{"formula": "Y2ZrN3", "sg": "I4/mmm", "case": "Sc substituting for Y, 1 in 10", "xc": "DFT (PBEsol)", "mean density of states in a window of roughly ±0.4 eV centred on E_F [states/eV per atom]": 0.185}
{"formula": "β-NiAl", "case": "Sc_Ni, 1 in 16", "xc": "HISS", "mean density of states in a window of roughly ±0.4 eV centred on E_F [states/eV per atom]": 0.306}
{"formula": "TiHf2NbO8", "sg": "No. 25", "xc": "HSE06 hybrid DFT", "mean density of states in a window of roughly ±0.4 eV centred on E_F [states/eV per atom]": 0.098}
{"formula": "SrRhGe3", "sg": "No. 107", "case": "Ge_Rh (q = 0), 25-atom cell", "xc": "r2SCAN meta-GGA", "mean density of states in a window of roughly ±0.4 eV centred on E_F [states/eV per atom]": 0.315}
{"formula": "La2Zn5Sn", "sg": "No. 11", "case": "Ba_La (15-fold site), 1 in 8", "xc": "HSE06 hybrid DFT", "mean density of states in a window of roughly ±0.4 eV centred on E_F [states/eV per atom]": 0.399}
{"formula": "MgNiSi", "sg": "No. 62", "xc": "rVV10", "mean density of states in a window of roughly ±0.4 eV centred on E_F [states/eV per atom]": 0.369}
{"formula": "Ti2AgAu3", "sg": "No. 74", "xc": "AM05", "mean density of states in a window of roughly ±0.4 eV centred on E_F [states/eV per atom]": 0.506}
{"formula": "purple plague (AuAl2)", "sg": "No. 225", "case": "Ir_Al, 1 in 16", "xc": "DFT-LDA", "mean density of states in a window of roughly ±0.4 eV centred on E_F [states/eV per atom]": 0.350}
{"formula": "TaNb3Co8", "sg": "No. 156", "case": "Va_Co (q = 0) (site 1 of 4), 36-atom cell", "xc": "DFT (PBEsol)", "mean density of states in a window of roughly ±0.4 eV centred on E_F [states/eV per atom]": 1.457, "spin polarization ratio near the Fermi energy [%]": -8.40, "cell spin magnetic moment [μB]": 7.738, "maximum site-projected spin moment [μB]": 0.808}
{"formula": "CaLa2CSn", "sg": "No. 123", "case": "N_i (q = 0), 30-atom cell", "xc": "r²SCAN+SOC", "mean density of states in a window of roughly ±0.4 eV centred on E_F [states/eV per atom]": 0.324}
{"formula": "Mg2Ni3Si Laves phase", "case": "Ni_Si (q = 0), 24-atom cell", "xc": "DFT (PBEsol)", "mean density of states in a window of roughly ±0.4 eV centred on E_F [states/eV per atom]": 0.625}
{"formula": "Fe2CoPtNi8", "sg": "P2/m", "case": "Mo substituting for Fe, 1 in 4", "xc": "HSE06 hybrid DFT", "mean density of states in a window of roughly ±0.4 eV centred on E_F [states/eV per atom]": 0.392, "spin polarization ratio near the Fermi energy [%]": -14.06, "cell spin magnetic moment [μB]": 28.2, "maximum site-projected spin moment [μB]": 3.441}
{"formula": "Sr2Pt4Si3", "sg": "No. 5", "case": "He_i (q = 0), 36-atom cell", "xc": "r2SCAN meta-GGA", "mean density of states in a window of roughly ±0.4 eV centred on E_F [states/eV per atom]": 0.477}
{"formula": "NaZr2TiF11", "sg": "No. 12", "case": "Va_F (q = 0) (site 2 of 5), 30-atom cell", "xc": "DFT (PBEsol)", "mean density of states in a window of roughly ±0.4 eV centred on E_F [states/eV per atom]": 0.322, "spin polarization ratio near the Fermi energy [%]": 85.71, "cell spin magnetic moment [μB]": 3, "maximum site-projected spin moment [μB]": 1.101}
{"formula": "Mn4C", "sg": "No. 221", "xc": "HSE03", "mean density of states in a window of roughly ±0.4 eV centred on E_F [states/eV per atom]": 0.605, "spin polarization ratio near the Fermi energy [%]": -59.36, "maximum site-projected spin moment [μB]": 4.242}
{"formula": "Cr4VTe8", "sg": "No. 164", "xc": "HSE06 hybrid DFT", "mean density of states in a window of roughly ±0.4 eV centred on E_F [states/eV per atom]": 0.263, "spin polarization ratio near the Fermi energy [%]": 45.49, "maximum site-projected spin moment [μB]": 3.587}
{"formula": "RuAlO4", "sg": "No. 14", "case": "N_O (next to 2 Al and 1 Ru), 1 in 24", "xc": "r2SCAN meta-GGA", "remark": "doubtful: the cells may be in different spin or electronic states, so their differences needn't come from the stated change", "mean density of states in a window of roughly ±0.4 eV centred on E_F [states/eV per atom]": 0.171, "spin polarization ratio near the Fermi energy [%]": 4.43, "cell spin magnetic moment [μB]": 6.966, "maximum site-projected spin moment [μB]": 1.660}
{"formula": "Ru3NiAl6", "sg": "No. 38", "case": "Va_Ru (q = 0) (next to 9 Al, 4 Ni and 1 Ru), 30-atom cell", "xc": "r²SCAN-L", "mean density of states in a window of roughly ±0.4 eV centred on E_F [states/eV per atom]": 0.299}
{"formula": "TiRu2Ni2Al3", "sg": "No. 38", "case": "Co_Ru, 12.5% Co", "xc": "DFT (PBEsol)", "mean density of states in a window of roughly ±0.4 eV centred on E_F [states/eV per atom]": 0.475}
{"formula": "Ti5TaIr2", "sg": "No. 115", "case": "Ru_Ir, 1 in 8", "xc": "AM05", "mean density of states in a window of roughly ±0.4 eV centred on E_F [states/eV per atom]": 1.201}
{"formula": "Hf2Zr2TaS10", "sg": "P-3m1", "xc": "r2SCAN meta-GGA", "mean density of states in a window of roughly ±0.4 eV centred on E_F [states/eV per atom]": 0.202}
{"formula": "Cu5SbAs2Se8", "sg": "P1", "case": "close pair", "xc": "HSE06 hybrid DFT", "mean density of states in a window of roughly ±0.4 eV centred on E_F [states/eV per atom]": 0.299}
{"formula": "Nb2Mo2S3Se5", "sg": "P3m1", "case": "Sb substituting for Se (site 2 of 5), 1 in 15", "xc": "rVV10", "mean density of states in a window of roughly ±0.4 eV centred on E_F [states/eV per atom]": 0.617}
{"formula": "HfZr2Co", "sg": "No. 36", "xc": "r²SCAN+rVV10", "mean density of states in a window of roughly ±0.4 eV centred on E_F [states/eV per atom]": 1.131, "ΔE_mix vs. Cmcm Zr3Co and Cmcm Hf3Co [meV atom⁻¹]": 1.928}
{"formula": "Ti4Co7Ge6", "sg": "No. 229", "xc": "DFT-LDA", "remark": "doubtful: the average over energy may be far from the value at the Fermi level itself, and can even change the other way", "mean density of states in a window of roughly ±0.4 eV centred on E_F [states/eV per atom]": 0.785}
{"formula": "La2ScRh4P3", "sg": "No. 115", "xc": "HSE06 hybrid DFT", "mean density of states in a window of roughly ±0.4 eV centred on E_F [states/eV per atom]": 0.359}
{"formula": "Ta2W3C5", "sg": "P-6m2", "case": "neutral W-on-Ta antisite, 40-atom cell", "xc": "vdW-DF-cx", "mean density of states in a window of roughly ±0.4 eV centred on E_F [states/eV per atom]": 0.402}
{"formula": "Hf2VN3", "sg": "P-3m1", "case": "Ti substituting for V, 1 in 4", "xc": "r2SCAN meta-GGA", "remark": "doubtful", "mean density of states in a window of roughly ±0.4 eV centred on E_F [states/eV per atom]": 0.431}
{"formula": "Ca2PtNi3", "sg": "No. 166", "case": "Ba_Ca, 1 in 8", "xc": "HISS", "mean density of states in a window of roughly ±0.4 eV centred on E_F [states/eV per atom]": 0.335}
{"formula": "YIrSi", "sg": "Pnma", "case": "neutral Ir-on-Y antisite, 24-atom cell", "xc": "v2-sregTM", "mean density of states in a window of roughly ±0.4 eV centred on E_F [states/eV per atom]": 0.376}
{"formula": "VZn3Ga3", "sg": "No. 166", "case": "Ni_Zn, 1 in 12", "xc": "BLYP", "mean density of states in a window of roughly ±0.4 eV centred on E_F [states/eV per atom]": 0.279}
{"formula": "Ni5Sb2", "sg": "No. 2", "case": "Sn_Sb (10-fold site), 1 in 8", "xc": "OFR2", "mean density of states in a window of roughly ±0.4 eV centred on E_F [states/eV per atom]": 0.764}